Simulation summary

formula, symmetry, system, functional, remark, result
Ge1 Ir3 Pd3 Si2, P-6, -, SevenNet-0 (machine-learned potential), -, bulk modulus K 199 GPa
Ga2 N1 Ti6, I4/mmm, -, DFT (LDA), doubtful: it includes the strain energy of another functional's geometry, formation energy from the elements -0.80 eV per atom
Al1 Co2 Si2, P-3m1, "biaxial ε∥ = +1%, (0001) plane", DFT (r2SCAN), -, wavenumber of the lowest-lying optical phonon at the Brillouin zone centre (negative if imaginary) 213.0 1/cm
Na2ThP2, P-3m1, -, r²SCAN+SOC, doubtful, mh* (harmonic average over directions) 0.629 m0
KCoO2, P4/nmm, -2% biaxial strain in the (001) plane, AK13, not the ground state, magnetic moment 1.00 μB/atom
Cs2PtSTe, Imm2, -, PET-OMat-S+D3(BJ) (machine-learned potential), -, maximum zone-centre vibrational frequency of the computational cell 293.7 1/cm
Al1 Cu1 Ni1, Imma, cell parameters taken from TiCuAl, DFT (r2SCAN), -, mean nearest-neighbour distance 2.517 Å; ⟨d⟩ from the Ni site to its 16 NNs 2.967 Å
wurtzite BN, -, under uniaxial strain of -3% in the [11-20] direction, non-SCC DFTB (tight binding), -, elastic strain energy 13.37 meV per atom; σ_uniaxial (tensile > 0) -23.47 GPa
Pd2 W1, Immm, -, r²SCAN+rVV10+SOC, -, density of electronic states g(E) within roughly 0.2 eV on either side of the Fermi level 0.528 states/eV per atom; average Fermi velocity 5.203 10⁵ m/s
CaCuGeSi2, I4mm, -, PET-OMat-S (machine-learned potential), -, stiffness matrix element C44 33.67 GPa; Hill-averaged Poisson ratio 0.378
Hf3STe5, P3m1, -, rVV10, -, cell parameter a 3.948 Å; cell parameter along the c axis 19.93 Å; D_calc 7.442 g cm⁻³; mean nearest-neighbour distance 2.842 Å
Al1 As2 Ga3 P2, Fmm2, +3.6% [010]/[001] shear strain, r²SCAN+D3(BJ)-ATM, -, theoretical minimum direct band gap 1.614 eV
Ti6CuPd, Pm-3, -, hybrid DFT (HSE06), -, formation energy from the elements -0.17 eV per atom
Zr3S5Te, P3m1, at 3 GPa, HSE06+D3(BJ), -, density of electronic states g(E) within roughly 0.2 eV on either side of the Fermi level 0.165 states/eV per atom
C2 Cu1 Hf4 S1, P-6m2, -, MACE-MPA-0 (machine-learned potential), -, average volume per atom 15.3 Å^3/atom
Co3 Ni1 Sc6 Zn2, I4mm, -, DFT (LDA), -, magnetic moment 0.00 μB/atom
Al4 As4 B1 Sb1, R3m, -, DFT (PBEsol), -, wavenumber of the lowest-lying optical phonon at the Brillouin zone centre (negative if imaginary) 41.01 1/cm
Au1 Si3 Sr1, Fmm2, -, vdW-DF, -, density of electronic states g(E) within roughly 0.4 eV on either side of the Fermi level 0.289 states/eV per atom
Ca2 Ge1 O10 Pb1 Zr2, P1, -, DD-RSH-CAM, -, theoretical band gap 5.03 eV
CuSc2InN, P4/mmm, -, DFT (r2SCAN), -, wavenumber of the lowest-lying optical phonon at the Brillouin zone centre (negative if imaginary) 78.12 1/cm; 300 K lattice-scattering resistivity in the basal plane 20.02 uOhm cm; 300 K lattice-scattering resistivity along c 20.79 uOhm cm; EPC constant λ 0.320; electronic mean free path at room temperature 7.512 nm
Fe1 Hf1 Ir1 Zn1, F-43m, cell parameters taken from TiFeIrZn, DFT (r2SCAN), "doubtful: the run may have ended in a false, metastable or unconverged electronic or spin state; without LO-TO splitting", top zone-centre optical mode 227 1/cm
Nb2WCN2, Amm2, -, DFT (PBEsol), -, formation energy from the elements -0.77 eV per atom
K1 Li2 Na1 Se2, P4mm, -, SevenNet-l3i5 (machine-learned potential), -, stiffness matrix element C44 9.93 GPa; Hill-averaged Poisson ratio 0.289; longitudinal sound velocity vl (polycrystalline) 3.900 km/s; transverse sound velocity vt of the polycrystalline aggregate 2.124 km/s; Debye temperature derived from elastic moduli 248.6 K
Al2 Li2 S3 Se1, C2, -, DFT (PBEsol), -, static dielectric constant ε0 7.1